[DFT (PBEsol)] MgRhZn (space group I4mm): formation energy = -0.38 eV per atom